DFT results

formula	symmetry	case	measured	functional	calculated maximum gap around the Fermi energy [eV]	calculated electronic gap between occupied and empty levels [eV]	total magnetic moment per cell [Bohr magnetons]	largest local spin magnetic moment μ_spin [Bohr magnetons]
β-GaS	-	Re substituting for S, 1 in 16	undoped GaS (P63/mmc): band gap 2.5 eV	HSE	1.245	1.245	3	2.365
monoclinic SrBeF4	P21/c, no. 14	Li(Be), substitution level 1/8	-	HSEsol	6.173	2.870	1	0.545